Calculated properties

compound, symmetry, system, method, result, experiment
Ir4YbGe2P10, C2/m, -, hybrid DFT (HSE06), "computed smallest direct band-gap energy Eg,dir 0.31 eV", -
NbMg2S2F3, P-6m2, -, DFT (r2SCAN), magnetic moment 0.0 μB per atom, -
MgB2C2, Pnnm, (010)-oriented surface, DFT (r2SCAN), IP 2.5 eV, -
MoB2, I4_1/amd, -, DFT (r2SCAN), shear modulus G 167 GPa; elastic modulus (E) 428 GPa, MoB2 (phase not stated): Young's modulus = 569 GPa
AlY2TeSeBr3Cl2, C2, -, hybrid DFT (HSE06), "computed smallest direct band-gap energy Eg,dir 3.56 eV", -
ThLa4Po5, I4/m, (001)-oriented surface, DFT (r2SCAN), surface energy per unit area 0.4 J/m², -
CuAg2PO4, P1, -, DD-RSH-CAM with spin-orbit coupling, computed band gap Eg 2.4 eV, -
ZnOs2W, Fm-3m, -, hybrid DFT (HSE06), magnetic moment 0.0 μB per atom, -
HfScN2, P4/mmm, -, DFT (r2SCAN), ΔHf -2.1 eV atom⁻¹, -
MgTe, F-43m, -, "r²SCAN+rVV10 with the gap of HSE06, with independent particles", "k (film, λ = 248 nm) 1.52; film refractive index at 248 nm 3.78", -
SrZrN2, R-3m, temperature: 300, Boltzmann equation in r²SCAN, "κl,avg (300 K, phonon BTE, r2SCAN) 4.46 W/m-K; lattice thermal conductivity along the least conductive direction at 300 K (BTE, r2SCAN) 3.66 W/m-K; κL,max/κL,min at 300 K (r2SCAN, BTE) 1.33; average relative linewidth ⟨Γ/ω⟩ at 300 K from the r2SCAN phonon Boltzmann equation 6.77 %; relative coherence contribution to the lattice thermal conductivity at 300 K (BTE, r2SCAN) 8.72 %", -
LaTlO3, Pnma, -, DFT (r2SCAN), magnetic moment 0.0 μB per atom, -
Ga5As3S3, Pmm2, -, r²SCANh, computed band gap Eg 1.8 eV, -
Si3As2Se8, Pccm, -, rev-vdW-DF2, magnetic moment 0.0 μB per atom, -
IrRu3Sn6LaTe6, R-3, -, a fit to the RPA's screening (on r²SCAN's bands), inverse screening length 1.29 Å⁻¹, -
Rh2Si3Te3, R-3, -, HSEsol, magnetic moment 0.0 μB per atom, -
Y3O2Cl, P6_3/mmc, -, DFT (r2SCAN), shear modulus G 64 GPa; elastic modulus (E) 153 GPa, -
HgLi2SiTe4, I-42m, -, r²SCAN+rVV10, D_calc 5.22 g cm⁻³; energy above the lowest-energy combination of other phases 12 meV per atom; E_coh 2.87 eV atom⁻¹, -
Sc2ReRu, Fm-3m, no spin, DFT (r2SCAN), V/N 17 Å3/atom, -
WS2, Pnnm, -, r²SCAN+rVV10, bulk modulus K 91 GPa, WS2 (P63/mmc): bulk modulus = 61 GPa
HfCoTe, F-43m, -, DFT (r2SCAN), "transport spin polarisation Pt (negative for minority spin) 0.00 %; lowest intraband plasma frequency over all polarization directions 4.18 eV; ωp (maximum over directions) 4.18 eV; ρλ product 12.0 10⁻¹⁶ Ω m²; resistivity × electron MFP, best axis 12.0 10⁻¹⁶ Ω m²; worst-axis ρλ product 12.0 10⁻¹⁶ Ω m²", -
AgPt9CsGeSb2, Amm2, -, DFT (r2SCAN), "minimum eigenvalue of the electron-phonon resistivity tensor ρe-ph at 300 K 22.09 micro-ohm cm; ratio of the resistivity along the least conductive direction to that along the most conductive 27.01; r2SCAN electron-phonon resistivity at 77 K in the Ziman approximation 7.23 micro-ohm cm; phonon-limited temperature coefficient of resistivity α (r2SCAN, 300 K) 0.344 % per K; Drude relaxation time at 300 K (r2SCAN) 13.1 fs; ħω_p (r²SCAN) 3.31 eV", -
Cu2GeTe2Se, Imm2, -, r²SCAN+rVV10, computed band gap Eg 0.0 eV, -
Ga2ZnLi2O5, Cm, -, hybrid DFT (HSE06), computed band gap Eg 2.9 eV, -